Computed values

At the ωB97M-V//ωB97X-D3(BJ) level, the gas-phase dissociative ionization e⁻ + SiF(NMe2) → Si(NMe2)⁺ + F + 2 e⁻ (remark: not checked against measurements) shows a 0 K thermochemical threshold energy of 12.64 eV.

At the GGA-PBEsol level, a Ga dopant on a Ni site in CaF2-type nickel disilicide (remark: not checked against measurements) shows an isotropic elastic dipole (positive for lattice expansion) of 13.9 eV.

According to r2SCAN+rVV10, a surface O atom (bonded to H and Si, and to Al of the adsorbate; 3.3 Å below the adsorbate-free surface's top heavy atom) beside intact adsorbed AlMe2(OiPr) on TMS-functionalized α-cristobalite SiO<sub>2</sub>(101) with 2.4 O-TMS and 2.4 OH per nm² (adsorbate coverage of 0.61 per nm²) (remark: one of several forms of this termination) has an oxygen–hydrogen bond length of 0.97 Å, an oxygen–silicon bond length of 1.67 Å and a distance from surface O to the bonded Al atom of the adsorbate of 2.01 Å.

At the r²SCAN level, polar orthorhombic (Pca21) HfO2 with Ca on 3.12% of the cation sites and compensating vacancies on 1.56% of the O sites (clamped to the polar phase's (111) plane at -1% biaxial strain, in its own lowest orientation, one quasi-random Hf31CaO63 cell) (remark: not checked against measurements) shows a minimum pseudocubic lattice parameter of 5.018 Å, a middle pseudocubic lattice parameter of 5.063 Å and a longest pseudocubic lattice constant of 5.227 Å.

At the ωB97M-V/C-PCM//B3LYP-D4 level, the aqueous InF<sub>2</sub>(H<sub>2</sub>O)-OIn(OH)<sub>2</sub>(H<sub>2</sub>O) + HCl reaction (In–O cleavage, In<sub>2</sub>O<sub>3</sub> cluster model) (with 3 extra waters treated explicitly, 1 mol L⁻¹ preassembled etchant, metal first coordinates the incoming group) (remark: this method missed its lab check; the change with temperature is unreliable; the metal has fewer neighbors than in many solids, so may react far more easily than its film; the metal may hold too few waters; ωB97M-V's barriers on metals are below measured ones; forms with a further bridge, which can be much lower, were left out) shows a log10 k (Eyring, per bond, k in s⁻¹, 80 °C, 1 M preassociated etchant) of 2.9.

According to r2SCAN ΔSCF on r2SCAN+rVV10 geometries, a surface Ti atom (bonded to 5 O, and to O of the adsorbate; 0.6 Å below the adsorbate-free surface's top heavy atom) beside intact adsorbed MoO2Cl2 on bare anatase TiO2(101) (coverage 0.86 per nm²) (remark: its lab check passed, but had no case like this; partly dissociated, with a bond stretched by over 18%; its calibration, in a metal, may not carry over; less sure for a transition metal in a compound) has a binding energy E<sub>b</sub> of the titanium 2p3/2 level with respect to the vacuum level of the surface without adsorbates (calibrated to one measured line) of 463.44 eV.

At the r²SCAN level, a Si dangling bond (backed by two Ge and one O) with added F near the interface of HfO2/SiO2 on Si0.75Ge0.25(001) strained to Si (0.4 Å into the Si0.75Ge0.25 from interface 4, the lower (001) face of Si0.75Ge0.25 against SiO2) (remark: one site in one model; the site was built around H, so may be tight; a lower structure may be missing; not checked against measurements) shows an energy gain on capture of a free F atom (positive if bound) without change of the charge state 0 of 6.37 eV, a binding energy (BE) relative to gas-phase atomic F (E<sub>F</sub> − E<sub>VBM</sub> = 0 in Si<sub>0.75</sub>Ge<sub>0.25</sub>, positive means bound) of 6.37 eV, an energy released on binding a free F atom with the Fermi level in the middle of the Si<sub>0.75</sub>Ge<sub>0.25</sub> band gap of 6.37 eV and a binding energy relative to an isolated F atom with the Fermi level at the conduction band minimum of Si<sub>0.75</sub>Ge<sub>0.25</sub> (positive = bound) of 6.28 eV.

According to LAK + Landauer transport, an hcp Ru bicrystal interface, asymmetric 77° grain boundary, plane pair (9 -5 -4 -3)/(-3 8 -5 -7) (remark: the same calculation in r2SCAN missed its lab check) has a RA of 0.713 fΩ m², an average reflection probability R for electrons incident from the (9 -5 -4 -3) grain of 51.3 %, an average reflection probability R for electrons incident from the (-3 8 -5 -7) grain of 55.0 % and a Landauer G/A of 0.7463 ×10¹⁵ S/m².

At the optB88-vdW//rev-vdW-DF2 level, the reaction HCl* + O* → OH* + Cl* on Si-terminated C49-TiSi2(021) (axes a < c < b) (remark: the same calculation in rev-vdW-DF2 missed its lab check) shows an E<sub>act</sub> vs. separately adsorbed reactants of 0.01 eV.

According to LAK on r2SCAN geometries, an H atom (no metal; nearest O at 2.75 and 2.83 Å; H at 0.746 Å) at an O vacancy holding two H (charge +1; as H2; the missing O was bonded to 3 Ga; nearest metals Ga at 1.7 Å, Ga at 2.6 Å, Ga at 2.8 Å, Ga at 2.9 Å and Ga at 3.4 Å) in amorphous gallium zinc oxide with an atomic Ga:Zn ratio of 5:1 (remark: not checked against measurements; a learned potential made the glass; this form is never the stable one in HSE06) has a ¹H Fermi contact hyperfine coupling of 4.2 MHz, a ¹H hyperfine coupling tensor principal component (smallest in magnitude) of 1.2 MHz, a ¹H HFCC (intermediate-magnitude principal component) of 2.7 MHz and a largest-magnitude principal value of the ¹H hyperfine tensor of 8.6 MHz.

According to harmonic transition-state theory on RPBE//rev-vdW-DF2, CF<sub>3</sub>C(O)CC(CF<sub>3</sub>)O* → CF<sub>2</sub>C(O)CC(CF<sub>3</sub>)O* + F* on Ir(211) has a decadic logarithm of the forward rate coefficient in s⁻¹ at 200 °C of 1.0, a decadic logarithm of the forward rate coefficient in s⁻¹ at 300 °C of 3.1, a decadic logarithm of the forward rate coefficient in s⁻¹ at 400 °C of 4.6 and a base-10 logarithm of the per-site reverse rate constant in s⁻¹ at 300 °C and unit coverages of 0.5.

According to scalar-relativistic r2SCAN, the titanium–germanium neutral-atom pair in isolation (lowest-energy state found, separate α and β spatial orbitals) has a ⟨S^2⟩ at 2 Å separation of 6.06 and a ⟨S^2⟩ at 2.2 Å separation of 6.02.

At the r2SCAN+rVV10 level, single Ti atom on suspended monolayer h-BN with a six-atom nanopore (one ring missing), 6 rim atoms each saturated by one H (remark: this method missed its lab check) shows a depth of the deepest binding site below the free-atom energy (positive if bound) of 0.90 eV, a relative energy of the deepest site (zero: Ti atom in its bulk) of 3.98 eV and an energy of the most strongly bound site measured from the adatom state on the pristine sheet of -0.06 eV.

At the ωB97M-V/C-PCM//B3LYP-D4 with no outer waters and a literature proton hydration energy level, the dissociation of aqueous [As(H<sub>2</sub>PO<sub>4</sub>)(OH)<sub>2</sub>] into H⁺ and [As(HPO<sub>4</sub>)(OH)<sub>2</sub>]⁻ (ligand, in any protonation state: phosphate) (remark: the same calculation in ωB97M-V/SMD missed its lab check) shows a pK_a at 25 °C of -0.5.

At the LDA + Kubo-Greenwood on PBEsol geometries level, randomly placed interstitial O atoms in zirconium trialuminide (I4/mmm) (tetragonal D0_23, ratio of defects to lattice sites 12.0:100, frozen lattice, mean over directions) (remark: not checked against measurements) shows a residual resistivity ρ<sub>0</sub> of 195 μΩ-cm and a specific residual resistivity of the defects ρ<sub>0</sub>/c of 16 μΩ cm per % of sites.

At the r²SCAN level, a Fe dopant on an Al site in GaAl<sub>7</sub>N<sub>8</sub> (Cm) (ordered alloy, Wyckoff position 2a, coordinated by 4 N at an average distance of 1.90 Å) shows an on-site magnetic moment of Fe in the 0 charge state, integrated over the PAW sphere of 3.90 μ_B and an on-site magnetic moment of Fe in the -1 charge state, integrated over the PAW sphere of 3.42 μ_B.